Calculations on the reaction [C5H7O2]* + Hf(NEtMe)4 → NEtMe* + [C5H7O2]Hf(NEtMe)3* (Hf(NEtMe)4 = tetrakis(ethylmethylamido)hafnium) at a full inhibitor layer of acetylacetone (enol) (bound by Hacac + OH* → C5H7O2* + H2O; 3.3 per nm²), less one molecule per cell, on amorphous HfO2 with 6.7 OH per nm² (1.19 nm² cell) with optB88-vdW//r²SCAN+rVV10 (remark: not checked against measurements; crowded by its periodic images; from a constrained structure, not a true saddle; one patch of a glass that a learned potential made) yield an activation barrier from the adsorbed state of 2.36 eV. Calculations on the etch step (*Si)3SiH + H2O(g) → (*Si)3Si(OH) + H2(g) (H2O replacing H) on Si(111) with one H on each top Si atom (1.15 nm² slab cell) with rev-vdW-DF2//r²SCAN+rVV10 (remark: r2SCAN+rVV10 missed its lab check on barriers) yield an activation energy from the adsorbed state of 1.46 eV, an ETS − E_separated reactants of 1.36 eV, a reverse activation barrier relative to the adsorbed products of 1.99 eV and a max_(i<j) (Ej − Ei) along the reaction path, including desorption of 1.46 eV. With HSE06-D3(BJ)//r²SCAN+rVV10, we obtain for the etch step (*Si)2SiF2 + HF(g) → (*Si)SiF3 + *SiH (HF breaking the Si-Si back bond; once the site has reacted with 1 HF) on (2×1) Si0.5Ge0.5(100) with one hydrogen atom chemisorbed on each atom of the surface dimers (central Si, starting bonds to F/F/Si/Si = 1.60/1.61/2.34/2.35 Å, dissociation of the 2.35 Å bond, 1.22 nm² per cell) (remark: r2SCAN+rVV10 missed its lab check on barriers; a lower path may exist; one random arrangement of the alloy) an activation energy from the adsorbed state of 1.73 eV, an energy of the transition state with respect to the infinitely separated reactants of 1.47 eV and an Ea,rev of 2.54 eV. With ωB97M-V//r²SCAN+rVV10, we obtain for the reaction Mg-O-H* + Hf(NMe2)4 → Mg-O-Hf(NMe2)3* + HNMe2 (next cycle's ligand exchange; following O-H* + MgCp2 → O-Mg(C5H5)* + CpH and then O-Mg(C5H5)* + H2O → O-Mg(OH)* + CpH; the grafted Mg is bonded to two O and one OH of the surface) on α-cristobalite SiO2(101) surface with a single-silanol density of 4.9 nm⁻² (in-plane supercell area 1.63 nm²) (remark: r2SCAN+rVV10 missed its lab check on barriers; a barrierless path may exist; a lower path may exist; other bonds change too; the reference surface relaxed to a lower form) an activation energy from the adsorbed state of 0.80 eV. With r²SCAN+rVV10, we obtain for the reaction N-H* + HfCpCl3 → N-Hf(C5H5)Cl2* + HCl (HfCpCl3 = trichloro(cyclopentadienyl)hafnium) on NH2/NH3-terminated AlN(0001), with NH2 on 3/4 and NH3 on 1/4 of the topmost Al atoms (in-plane cell area 1.00 nm²) (remark: this method missed its lab check on barriers; the polar slab has an unscreened field) an activation barrier from the adsorbed state of 1.02 eV and an energy of the transition state with respect to the separated reactants of 0.37 eV. With rev-vdW-DF2//r²SCAN+rVV10, we obtain for the etch step *TiF2 + HCl(g) → *TiF2-Cl + H (on 1 F) (HCl splitting its H-Cl bond) on fluorinated anatase TiO2(101), with 5.2 terminal F and 5.2 bridging F per nm² (A_cell = 1.16 nm²) (remark: not checked against measurements) an activation energy from the adsorbed state of 1.02 eV, an energy of the transition state with respect to the infinitely separated reactants of 0.84 eV and an overall reaction barrier, taken as the greatest climb from any state to one after it of 1.02 eV. Calculations on the etch step (*N)SiF3 + H2O(g) → *NH + SiF3(OH)(g) (H2O breaking the last Si-N back bond; once the site has reacted with 2 HF; the site also has a dative bond) on NH2/NH-terminated β-Si3N4(0001) (6.0 and 6.0 nm⁻², respectively) (1.50 nm² slab cell) with r²SCAN+rVV10 (remark: this method missed its lab check on barriers; the reference surface relaxed to a lower form) yield an activation energy from the adsorbed state of 1.11 eV, an ETS − E_separated reactants of 0.52 eV and a reverse activation barrier relative to the adsorbed products of 1.58 eV. Calculations on the ligand transfer F* + SiCl4 → Cl* + SiFCl3, which hands Cl to a top Al atom (originally bonded to 2 O and 2 F) on non-crystalline Al2O3 with 7.2 F atoms per square nanometre (1.11 nm² slab cell) with HSE06-D3(BJ)//r²SCAN+rVV10 (remark: r2SCAN+rVV10 missed its lab check on barriers; one patch of a glass that a learned potential made; the surface is metastable, as it has a lower form) yield an activation energy from the adsorbed state of 0.73 eV, an ETS − E_separated reactants of 0.06 eV, a reverse activation barrier relative to the adsorbed products of 0.80 eV and a max_(i<j) (Ej − Ei) along the reaction path, including desorption of 0.73 eV. With RPBE//r²SCAN+rVV10, we obtain for the reaction Et* + H* → C2H6 (ligand's removal by adsorbed hydrogen; following C2H6 → Et* + H*) on clean rhodium (111) surface (in-plane supercell area 0.99 nm²) (remark: not checked against measurements; its electronic state is in doubt; r2SCAN+rVV10's magnetism here may be an artefact) an activation energy barrier (Ea) of 0.32 eV and an Ea,rev (from adsorbed products) of 0.81 eV. Calculations on the reaction SiH2* → SiH* + H* (decomposition of an adsorbed fragment; the group's H moves to a surface Ge atom that is two bonds from its site) bridging the two atoms of one dimer (Ge and Ge) on otherwise clean Ge(001)-2×1, strained by −1.5% in its plane (2.48 nm² cell) with rev-vdW-DF2//r²SCAN+rVV10 (remark: r2SCAN+rVV10 missed its lab check on barriers) yield an activation energy barrier (Ea) of 1.15 eV and an Ea,rev of 0.90 eV. Calculations on the reaction [C6H13S]* + MoCl5 → Cl* + [C6H13S]MoCl4 at a full inhibitor layer of hexanethiol (bound by HexSH → C6H13S* + ½ H2; 5.6 per nm²) on clean TiN(100) surface (in-plane cell area 1.78 nm²) with optB88-vdW//r²SCAN+rVV10 (remark: not checked against measurements; a higher saddle may lie on the way; from a constrained structure, not a true saddle; the adsorbed precursor is ionized, so this holds only at about one per cell) yield an activation barrier from the adsorbed state of 2.68 eV. Calculations on the reaction OH* + BuPO3H2 → O2P(OH)Bu* + H2O (BuPO3H2 = butylphosphonic acid) on Cu2O(100) with a bridging OH density of 5.6 nm⁻², as a model of the native oxide on Cu (in-plane cell area 1.43 nm²) with optB88-vdW//r²SCAN+rVV10 (remark: r2SCAN+rVV10 missed its lab check on barriers) yield an activation barrier from the adsorbed state of 0.52 eV and an energy of the transition state with respect to the separated reactants of -1.07 eV. Calculations on the reaction MoCl5 → MoCl4* + Cl* on amorphous WO3 with 4.1 OH per nm² (a model of tungsten's native oxide) (1.46 nm² cell) with rev-vdW-DF2//r²SCAN+rVV10 (remark: r2SCAN+rVV10 missed its lab check on barriers; one patch of a glass that a learned potential made; the saddle may be that of another motion) yield an activation barrier from the adsorbed state of 0.65 eV and an energy of the transition state with respect to the separated reactants of -0.55 eV.